1. In3Pd2PtY3 (P-62m), (10-10) face, 19.7 Å film: HSE12s (remark: doubtful: it includes the strain energy of another functional's geometry) surface energy per unit area 1.32 J m⁻²
2. Rh5Ir3 (P4/mmm), (110) face, 7.6 Å film: DFT (r2SCAN) surface energy per unit area 2.94 J m⁻²